Computed values

formula & system & method & remark & result \\
\hline
SiO2(101) (α-cristobalite, 4.9 single silanols/nm²) & band of the rock of CH3 bonded to C (mixed with the twist of CH2 bonded to C and Zn; the higher in wavenumber of 2 such; one mode per cell) at the reacting site after the step O-SiMe3* + ZnEt2 → O-ZnEt* + SiMe3Et (earlier: SiMe3(NMe2) binds at O-H and loses NMe2 as HNMe2), 1.6 nm² per periodic cell & r2SCAN+rVV10 & not checked against measurements; the product may have lower forms & surface-normal component of the infrared intensity per cell 0.1 km/mol \\
slab of Si(001) with an otherwise unterminated 2×1 surface & band of the Si-Cl stretch of Cl bonded to Si (one mode per cell) at the reacting site before the step Cl* + H* → HCl(g) (at the two atoms of one dimer (Si-Cl and Si-H)), 2.4 nm² per periodic cell & PBEsol & not checked against measurements; rough, from few k-points & absolute IR intensity A per cell (E ∥ surface, both directions summed) 57 km/mol \\
OH/H-terminated Ge(100)-(2×1) (one of each per dimer, all OH on the same side of the dimer row) & band of the N-C stretch of CH3 bonded to N (mixed with the C-C stretch of CH3 bonded to C; the lower in wavenumber of 2 such; one mode per cell) at the reacting site after the step O-H* + Hf(NEtMe)4 → O-Hf(NEtMe)3* + HNEtMe, 1.3 nm² per periodic cell & r2SCAN+rVV10 & not checked against measurements; the product may have lower forms & surface-normal component of the infrared intensity per cell 2.9 km/mol \\
amorphous Si3N4 slab bearing 4.3 NH2 and 4.3 NH per square nanometer of surface & band of the antisymmetric N-H stretch of hydrogen-bonded NH2 bonded to Si (one mode per cell) at the reacting site after the step N-H* + Hf(NMe2)4 → N-Hf(NMe2)3* + HNMe2, 1.2 nm² per periodic cell & rev-vdW-DF2 & not checked against measurements; one small patch, and a learned potential made the glass; the product may have lower forms & surface-normal component of the infrared intensity per cell 0.8 km/mol \\
amorphous InGaZnO4 with 6.9 OH/nm² & band of the bend of OH bonded to Ga (mixed with the bend of OH bonded to two Zn; one mode per cell) at the reacting site before the step O-H* + O-SiH2(NEt2)* → (O)2SiH2* + HNEt2 (earlier: SiH2(NEt2)2 binds at O-H and loses NEt2 as HNEt2), 1.2 nm² per periodic cell & rev-vdW-DF2 & not checked against measurements; one small patch, and a learned potential made the glass & surface-normal component of the infrared intensity per cell 4.5 km/mol \\
(10-10) surface of GaN with one OH group bonded to each outermost gallium and one hydrogen atom to each outermost nitrogen & band of the symmetric Ga-N stretch of NH bonded to three Ga (7 modes per cell), 1.0 nm² per periodic cell & r2SCAN+rVV10 & not checked against measurements; less sure, as it couples to atoms that were held & surface-normal component of the infrared intensity per cell 71 km/mol \\
hydroxylated α-Al2O3(0001), with 15.3 bridging OH per nm² & band of the symmetric Ru-C stretch of C bonded to O and Ru (mixed with the skeletal bend at C bonded to O and Ru; one mode per cell) at the reacting site after the step Ru(chd)(CO)3 → Ru(chd)(CO)2* + CO (chd = 1,3-cyclohexadiene), 1.4 nm² cell & rev-vdW-DF2 & not checked against measurements; the product may have lower forms & surface-normal component of the infrared intensity per cell 4.2 km/mol \\
hydroxylated m-HfO2(-111) surface (OH coverage: 2.3 nm⁻² terminal, 2.3 nm⁻² bridging) & band of the symmetric N-C stretch of CH3 bonded to N (one mode per cell) at the reacting site after the step O-H* + SiMe2(NMe2)2 → O-SiMe2(NMe2)* + HNMe2, 1.3 nm² per periodic cell & PBEsol & not checked against measurements; the product may have lower forms & surface-normal component of the infrared intensity per cell 19 km/mol \\
bare Ru(0001) & band of the antisymmetric C-H stretch of CH2 bonded to C and Zn (mixed with the antisymmetric C-H stretch of CH3 bonded to C; one mode per cell) at the reacting site before the step ZnEt* → Zn* + Et* (earlier: ZnEt2 dissociates at its bond to Et), 1.0 nm² cell & PBEsol & not checked against measurements & surface-normal component of the infrared intensity per cell 0.0 km/mol \\
bare Mo(110) & band of the umbrella of CH3 bonded to C (one mode per cell) at the reacting site after the step Pt(MeCp)Me3 → Pt(MeCp)Me2* + Me*, 1.1 nm² cell & rev-vdW-DF2 & not checked against measurements; other bonds also changed, which the equation doesn't show; the product may have lower forms & surface-normal component of the infrared intensity per cell 0.3 km/mol \\